DFT-r2SCAN gives scandium telluride (Sc8Te) [I4/mmm] a total magnetic moment per atom of 0.0 μB/atom.
DFT-r2SCAN gives calcium nickel arsenide (CaNi5As2) [Immm] a total magnetic moment per atom of 0.1 μB/atom.
DFT-r2SCAN predicts that the Fe-Co-Pt compound FeCo4Pt [P6/mmm] has a total magnetic moment per atom of 1.8 μB/atom.
r²SCAN+rVV10 predicts that C7H17Br2MnNO4 [P21] has a total magnetic moment per atom of 0.0 μB/atom.
DFT-r2SCAN gives sodium scandium neptunium selenide (Na3Sc2NpSe6) [C2/m] a total magnetic moment per atom of 0.0 μB/atom.
r²SCAN+rVV10 predicts that potassium gallium uranium chloride (KGa2UCl8) [P2/m] has a total magnetic moment per atom of 0.0 μB/atom.
r²SCAN+U gives calcium iron tin oxide (Ca3Fe5Sn3O16) [Pm] a total magnetic moment per atom of 0.0 μB/atom.
DFT-r2SCAN predicts that the Co-Ru-Ga compound CoRu5Ga6 [Immm] has a total magnetic moment per atom of 0.0 μB/atom.
r²SCAN+rVV10 gives cesium lithium plutonium bromide (CsLi2PuBr6) [R3] a total magnetic moment per atom of 0.5 μB/atom.
r²SCAN+U gives monophosphate tungsten bronze W4O10(PO4) a total magnetic moment per atom of 0.1 μB/atom.
r²SCAN+rVV10 gives C10H15ClCuN2O2S [P-1] a total magnetic moment per atom of 0.0 μB/atom.
r²SCAN+U gives Sr6BiFe(BO3)6 [R-3] a total magnetic moment per atom of 0.2 μB/atom.